First-principles data

Compound & Space group & Theory & Result \\
\hline
Ag$_{6}$F$_{8}$Zn & R-3, rhombohedral & r2SCAN shifted to the HSE06 gap & n$_{o}$(589 nm) 1.89; n$_{c}$(589 nm) 1.95 \\
monoclinic LaS$_{2}$ & - & r2SCAN shifted to the HSE06 gap & n (λ = 589 nm, E at 3° to a) 2.76; refractive index along the b axis at 589 nm 2.96; refractive index at 589 nm for light polarized nearly perpendicular to the ab plane 3.21 \\
DyErO2Br2 & P4mm & r2SCAN+rVV10 shifted to the HSE06 gap & n$_{o}$(589 nm) 2.06; n$_{c}$(589 nm) 1.96 \\
Ba$_{2}$GeS$_{4}$ & Pnma, orthorhombic & r2SCAN+rVV10 shifted to the HSE06 gap & a-axis refractive index at 589 nm 2.36; refractive index along the b axis at 589 nm 2.36; n$_{c}$(589 nm) 2.29 \\
CuRb$_{2}$S$_{4}$Ta & Fddd, orthorhombic & r2SCAN+rVV10 shifted to the HSE06 gap & a-axis refractive index at 589 nm 2.36; refractive index along the b axis at 589 nm 2.17; n$_{c}$(589 nm) 2.13 \\
C14H12ClIN2O3 & P-1 & r2SCAN+rVV10 shifted to the HSE06 gap & n (λ = 589 nm, E at 43° to a) 1.57; refractive index n for 589 nm light polarised at 46° to the c axis 2.00; n (λ = 589 nm, E at 34° to b) 2.03 \\
NiTiTeO6 & P-31c & r2SCAN+U shifted to the HSE06 gap & n$_{o}$(589 nm) 2.23; n$_{c}$(589 nm) 2.06 \\
P4N3Cl11 & R3 & r2SCAN+rVV10 shifted to the HSE06 gap & n$_{o}$(589 nm) 1.80; n$_{c}$(589 nm) 1.83 \\
C$_{3}$H$_{6}$N$_{10}$O & P2$_{1}$/c, monoclinic & r2SCAN+rVV10 shifted to the HSE06 gap & n (λ = 589 nm, E at 26° to a) 1.66; refractive index along the b axis at 589 nm 1.94; refractive index n for 589 nm light polarised at 22° to the c axis 2.65 \\
K2CaThTe4 & P2/m & r2SCAN+rVV10 shifted to the HSE06 gap & refractive index n for 589 nm light polarised at 31° to the c axis 2.54; n (λ = 589 nm, E at 12° to a) 2.78; refractive index along the b axis at 589 nm 2.80 \\
C$_{8}$H$_{8}$OS$_{2}$ & P-1, triclinic & r2SCAN+rVV10 shifted to the HSE06 gap & n (λ = 589 nm, E at 4° to a) 1.63; n (λ = 589 nm, E at 52° to b) 2.03; refractive index n for 589 nm light polarised at 37° to the c axis 2.89 \\
Ac$_{2}$HNTe & I-4m2, tetragonal & r2SCAN shifted to the HSE06 gap & n$_{o}$(589 nm) 2.84; n$_{c}$(589 nm) 2.82 \\
Gd$_{3}$LaS$_{6}$ & P2$_{1}$/m, monoclinic & r2SCAN shifted to the HSE06 gap & n (λ = 589 nm, E at 8° to a) 2.67; refractive index along the b axis at 589 nm 2.70; refractive index at 589 nm for light polarized nearly perpendicular to the ab plane 2.70 \\
Ba$_{3}$P$_{2}$Se$_{8}$ & P-3m1, trigonal & r2SCAN+rVV10 shifted to the HSE06 gap & n$_{o}$(589 nm) 2.70; n$_{c}$(589 nm) 2.63 \\
LaH2At & Pmmn & r2SCAN shifted to the HSE06 gap + SOC & a-axis refractive index at 589 nm 2.93; refractive index along the b axis at 589 nm 2.98; n$_{c}$(589 nm) 3.18 \\
FH$_{3}$O$_{4}$S & Pnma, orthorhombic & r2SCAN+rVV10 shifted to the HSE06 gap & a-axis refractive index at 589 nm 1.51; refractive index along the b axis at 589 nm 1.54; n$_{c}$(589 nm) 1.50 \\